First-principles data

We ran SCAN+rVV10 on MoB3 (space group R-3m) (+1.6% biaxial strain in the (0001) plane) and found that its computed band gap E_g is 0.00 eV.
We ran LDA on Li2SnO3 (space group #65) ([100] axis strained by +2.4%, remaining dimensions unchanged) and found that its computed band gap E_g is 2.19 eV.
When Sc2Se2Te (space group #71) (under 4 GPa pressure) is calculated with CAM-B3LYP, the computed band gap E_g is 3.53 eV.
We ran AM05 on Co10SiGe (space group #12) and found that its computed band gap E_g is 0.00 eV.